Computed values

Si₅₂N₅₆H₁₆ supercell representing Si-rich amorphous SiN:H with 13 at% H, reaction Si-Si + H2O → Si-OH + H-Si of one molecule with one Si-Si bond, at one 2.26 Å bond picked for a low transition state, with the attacked Si bonded to 3 N and 1 Si, and the leaving Si to 3 N and 1 Si at angles of 96°, 109° and 122° to the bond, in the product by r²SCAN+rVV10 (remark: the glass is a bond-switching model) → distance from the attacked Si to the leaving Si 3.26 Å, distance from the attacked Si to the molecule's O 1.64 Å, distance from the molecule's O to the transferred H 3.50 Å, distance from the leaving Si to the transferred H 1.41 Å
a-Si:H with 10 at.% H (H₁₂Si₁₀₈ model), reaction Si-Si + NH3 → Si-NH2 + H-Si of one molecule with one Si-Si bond, at one 2.49 Å bond picked for a low transition state, with the attacked Si bonded to 4 Si, and the leaving Si to 4 Si at angles of 82°, 111° and 132° to the bond, in the product by r²SCAN+rVV10 (remark: a learned potential made the glass) → distance from the attacked Si to the leaving Si 3.87 Å, distance from the attacked Si to the molecule's N 1.75 Å, distance from the molecule's N to the transferred H 4.71 Å, distance from the leaving Si to the transferred H 1.51 Å